First-principles data

r2SCAN+rVV10 run on adsorbed Co6 cluster on an α-cristobalite SiO₂(101) slab with areal densities of 2.4 nm⁻² for OSi(CH3)3 and 2.4 nm⁻² for OH (remark: this method missed its lab check; reactions weren't searched for, so a lower one may exist) finished: energy of a surface-bond-breaking form relative to the ground-state intact form = -1.97 eV